Computed values

r²SCAN gives InGeTe₃ in R-3 a calculated density of 5.66 g/cm^3, a formation energy with respect to competing phases of -23 meV/atom and a cohesive energy of 2.90 eV atom⁻¹.